DFT results

In2Te2S (010) (space group Cc, No. 9) / r2SCAN meta-GGA / surface energy 0.3 J/m2
ScHf2Sb (001) (space group I-4, No. 82) / r2SCAN meta-GGA / surface energy 1.5 J/m2
BiMnInO5 (space group Pbam), (001) surface / r2SCAN+U (remark: may be polar) / surface energy 1.5 J/m2
ZnSe (10-13) (space group P6_222, No. 180) / r2SCAN+rVV10 / surface energy 0.6 J/m2; vs measured: ZnSe (F-43m): surface energy = 0.6 J/m² ((110) face, fracture energy, fracture experiments)
Sc3HfSi8 (102) (space group Pmm2, No. 25) / r2SCAN meta-GGA / surface energy 1.4 J/m2
Hg2Cd2TeSe3 (20-1) (space group C2, No. 5) / r2SCAN+rVV10 / surface energy 0.4 J/m2
Sr2Al2O5 (411) (space group Ima2, No. 46) / r2SCAN+rVV10 (remark: may be polar) / surface energy 1.5 J/m2
Nb5InC2 (space group Immm), (013) surface / r2SCAN meta-GGA / surface energy 2.1 J/m2
La3Rh4P4 (105) (space group Immm, No. 71) / r2SCAN meta-GGA / surface energy 1.1 J/m2
Cu2CdO4 (space group I41/a), (211) surface / r2SCAN meta-GGA (remark: may be polar) / surface energy 1.4 J/m2
Ag2SnTe2Se (201) (space group Cmc2_1, No. 36) / r2SCAN meta-GGA (remark: perhaps lowered by a distortion) / surface energy 0.3 J/m2
Y2SiSe (105) (space group I4_1/amd, No. 141) / r2SCAN meta-GGA / surface energy 1.0 J/m2